Q: What does PET-OMat-S (machine-learned potential) give for Cu2 Ta1 (space group #71) (remark: doubtful: it relaxed to a cell whose proportions differ from the given one's by over 8%)?
A: The bulk modulus K is 165 GPa.

Task: estimate the PET-OMat-S (machine-learned potential) result for RhCu3Ag2 (space group Amm2).
Answer: bulk modulus K 134 GPa